DFT results

When the non-dissociated 60° dislocation in boron arsenide (F4̄3m, no. 216) (Burgers vector 1/2⟨110⟩, line along ⟨110⟩, glide plane (111), core structure: glide set, with a 5/7 ring and a single period, dipole array with cores 17 Å apart) is calculated with r2SCAN meta-GGA (remark: not checked against measurements; the cell has little or no gap, so it may not be converged), the shortest B-As bond (at the B core) is 1.98 Å, the longest B-As bond (at the B core) is 2.27 Å and the B-B bond length (at the B core) is 1.67 Å.